DFT results

Cr4Mn (I4/m) was studied in r2SCAN with spin–orbit coupling, where its orbital moment of Cr for c-axis magnetisation equals -0.012 Bohr magnetons, its orbital moment of Mn for c-axis magnetisation equals 0.007 Bohr magnetons, its m_L(Cr) with spins along the a direction equals -0.012 Bohr magnetons and its m_L(Mn) with spins along the a direction equals 0.007 Bohr magnetons.

Within r²SCAN, a substitutional Te impurity at the Al site in melt-quenched amorphous Al-N (50 at.% N, balance Al) (mean over defect sites, Fermi level at the valence band maximum, referenced to trigonal Te and face-centred cubic Al) (remark: the same calculation in HSE06 failed its lab check in oxides; a learned potential made the glass) is found to have a formation energy of the defect with charge +3 of 5.86 eV.

orthorhombic PtGe(001) deposited on tetragonal BiOF(001) was studied in r2SCAN+rVV10 with HSE06 band edges (remark: this method failed a lab check: a barrier's change between two metals on one substrate), where its n-type SBH equals 0.22 eV.

triclinic V(C4O4)(OH)·3H2O (P-1) was studied in r2SCAN with spin–orbit coupling, where its vanadium orbital moment m_orb for the [0.88 1 0.52] spin direction equals -0.033 Bohr magnetons and its vanadium orbital moment m_orb for the [0.34 −0.77 1] spin direction equals -0.031 Bohr magnetons.

Within r2SCAN with HSE06 band edges, interstitial P in cubic ordered GaAs0.75P0.25 (P-43m) (defect formation energy minimized over growth conditions) is found to have a defect formation energy of the +3 charge state for E_F at the valence band edge of 3.40 eV.

Within r2SCAN with spin–orbit coupling, orthorhombic Co1 Cu1 Pt2 (Pmmm) is found to have an anisotropy constant K of 2.72 MJ/m³, an E_MAE of 0.91 meV per magnetic atom, an anisotropy field of 12 T, a hardness parameter κ of 3.14 and a theoretical limit of the magnetic energy product (BH)_max of 69 kJ/m³.

hexagonal Al1 Hf2 Mn3 (P63/mmc) was studied in r2SCAN with spin–orbit coupling, where its orbital moment of Mn for c-axis magnetisation equals -0.018 Bohr magnetons, its Hf orbital moment for magnetization along [110] equals -0.025 Bohr magnetons and its Mn orbital moment for magnetization along [110] equals -0.011 Bohr magnetons.

Negative charge carriers (e⁻) in rhombohedral As2 S1 Te2 (R-3m) was studied in HSE06 with spin–orbit coupling, where its maximum PF/τ at 600 K equals 64 ×10¹⁰ W/(m K² s) and its maximum PF/τ at 900 K equals 120 ×10¹⁰ W/(m K² s).